{"formula": "C on Si's site near the interface of nitrided SiO2 on the polar faces of 4H-SiC", "case": "5.8 Å into the 4H-SiC from interface 1, the Si face, (0001), of 4H-SiC against nitrided SiO2, at a site bonded to 4 C", "xc": "HISS", "remark": "one site in one model; one charge is only metastable; the same calculation in HSE06 missed its lab check", "trap energy E_T − E_V for the +2/+1 transition, with E_V of 4H-SiC [eV]": -0.35, "trap energy E_T − E_V for the 0/-1 transition, with E_V of 4H-SiC [eV]": 3.78, "trap energy E_T − E_V for the 0/-2 transition, with E_V of 4H-SiC [eV]": 3.80, "trap energy E_T − E_V for the -1/-2 transition, with E_V of 4H-SiC [eV]": 3.82}
{"formula": "an O vacancy near the interface of Al2O3 on 4H-SiC(0001)", "case": "3.4 Å into the amorphous Al2O3 from interface 1, the Si face, (0001), of 4H-SiC against Al2O3, at a site bonded to 3 Al", "xc": "TASK", "remark": "one site in one model; a metastable level in HSE06; includes a wider rearrangement of the stack; not converged with the cell's size; the same calculation in HSE06 missed its lab check", "trap energy E_T − E_V for the +1/0 transition, with E_V of 4H-SiC [eV]": 1.20}